First-principles data

Crystal & Case & Method & Remark & Minimum principal strain of the electrode matched to the film (tensile positive) [%] & max. principal electrode strain for lattice matching to the film (tensile > 0) [%] \\
\hline
(001)-oriented SrIrO$_{3}$/P4mm-PbZr$_{0.5}$Ti$_{0.5}$O$_{3}$/SrIrO$_{3}$ heterostructure with SrO-terminated electrodes under short-circuit boundary conditions & 17 cation planes thick, ending in (Zr,Ti)O2, ordered alloy, cubic perovskite SrIrO3 strained to fit the film, abrupt single-domain model & r2SCAN+rVV10 & not checked against measurements & 0.7 & 0.7 \\
(001)-oriented SrRuO$_{3}$/P4mm-PbTiO$_{3}$/SrRuO$_{3}$ heterostructure with SrO-terminated electrodes under short-circuit boundary conditions & monodomain ferroelectric of 17 cation planes with TiO$_{2}$ terminations, biaxially strained by -2%, cubic-perovskite-type SrRuO$_{3}$ epitaxially strained to it, atomically sharp interfaces & r2SCAN+rVV10 & not checked against measurements & -3.0 & -3.0 \\
(0001)-oriented wurtzite Zn$_{0.67}$Mg$_{0.33}$O between short-circuited tantalum-terminated TaN(111) electrodes & film thickness 8 cation layers, ordered zigzag chains of the minor cation, B1-TaN constrained to the film's in-plane lattice, one domain & r2SCAN+rVV10 & not checked against measurements & 4.4 & 4.4 \\
a shorted capacitor of tetragonal (P4mm) PbZr0.5Ti0.5O3 (001) between SrO-ended SrMoO3(001) electrodes & 17 cation planes thick, ending in (Zr,Ti)O2, ordered alloy, cubic perovskite SrMoO3 strained to fit the film, abrupt single-domain model & r2SCAN+rVV10 & not checked against measurements & 0.2 & 0.2 \\
a shorted capacitor of polar (Pca21) Hf0.5Zr0.5O2 (001) between Mo(110) electrodes & 8 cation planes thick, ordered alloy, bcc Mo strained to fit the film, single domain, polarization counted from cubic fluorite & r2SCAN+rVV10 & not checked against measurements & 0.7 & 2.6 \\
a shorted capacitor of wurtzite GaN (0001) between Hf(0001) electrodes & 8 cation planes thick, hcp Hf strained to fit the film, single domain & r2SCAN+rVV10 & not checked against measurements & -0.1 & -0.1 \\
(0001)-oriented wurtzite AlN between short-circuited nickel-terminated NiSi$_{2}$(001) electrodes & single-domain ferroelectric 8 cation planes thick, misfit taken up by straining fluorite-type NiSi$_{2}$, abrupt interfaces & r2SCAN+rVV10 & not checked against measurements & 0.0 & 3.9 \\
shorted FeCAP made of (111)-oriented Pca21 Hf$_{0.5}$Zr$_{0.5}$O$_{2}$ and Ru(0001) electrodes & d = 6 cation planes, ordered cation sublattice, hcp Ru strained to be commensurate with the film, one domain, abrupt junctions, P referred to the cubic fluorite parent phase & r2SCAN+rVV10 & not checked against measurements & -0.1 & 2.6 \\
wurtzite GaN(0001) thin-film capacitor with its top and bottom Ag(111) electrodes shorted together & 8 cation layers, fcc silver pseudomorphic to the film, single ferroelectric domain, abrupt junctions & r2SCAN+rVV10 & not checked against measurements & -2.9 & -2.9 \\
slab of hexagonal wurtzite Al$_{0.67}$Sc$_{0.33}$N(0001) in contact on both sides with the (0001) surface of short-circuited titanium electrodes & single-domain film of 8 cation layers, zigzag-chain ordering of the minority cation, hcp Ti coherently strained to the film & r2SCAN+rVV10 & not checked against measurements & -3.7 & -3.2 \\
short-circuited VN(111)/HfO$_{2}$(001)/VN(111) capacitor with a polar Pca2_1 film and N-terminated electrodes & monodomain film of 8 cation layers, rocksalt VN electrodes strained to the film lattice, sharp interfaces, P relative to cubic fluorite & r2SCAN+rVV10 & not checked against measurements & 3.8 & 4.1 \\
a shorted capacitor of wurtzite AlN (0001) between Pd(111) electrodes & 8 cation planes thick, fcc Pd strained to fit the film, abrupt single-domain model & r2SCAN+rVV10 & not checked against measurements & -2.6 & -2.6 \\
thin-film Al$_{0.67}$Sc$_{0.33}$N(0001) capacitor (wurtzite phase, RuO$_{2}$-terminated SrRuO$_{3}$(001) electrodes, short-circuited) & 8 cation planes thick, ordered alloy with zigzag chains of the rarer cation, cubic perovskite SrRuO3 strained to fit the film, single domain & r2SCAN+rVV10 & not checked against measurements & 1.7 & 6.2 \\
a shorted capacitor of wurtzite Al0.75Y0.25N (0001) between N-ended NbN(111) electrodes & 8 cation planes thick, ordered alloy with zigzag chains of the rarer cation, rock-salt NbN strained to fit the film, abrupt single-domain model & r2SCAN+rVV10 & not checked against measurements & 3.3 & 7.4 \\
shorted FeCAP made of (001)-oriented Pca21 Hf$_{0.5}$Zr$_{0.5}$O$_{2}$ and Cu(111) electrodes & 8 cation layers, ordered cation arrangement, fcc copper pseudomorphic to the film, single ferroelectric domain, abrupt junctions, P relative to centrosymmetric cubic fluorite & r2SCAN+rVV10 & not checked against measurements & -4.8 & 0.7 \\
tetragonal (P4mm) PbTiO$_{3}$(001) sandwiched between short-circuited Pd(001) electrodes & 16 cation planes thick, ending in TiO2 below and PbO above, fcc Pd strained to fit the film, abrupt single-domain model & r2SCAN+rVV10 & not checked against measurements & -0.5 & -0.5 \\